compound	functional	remark	N-H distance in the transition state (breaking bond) [Å]	H-O distance in the transition state (forming bond) [Å]	magnitude of the transition state's imaginary frequency (rigid slab) [cm-1]	net Bader charge on the adsorbate in the transition state [e]	zero-point correction to the forward barrier [eV]
conversion of adsorbed NH<sub>3</sub> and adsorbed oxygen into adsorbed NH<sub>2</sub> and adsorbed OH on Rh(100)	rev-vdW-DF2	the barrier may be too low, as DFT didn't follow the whole path	1.54	1.07	108	-0.68	-0.08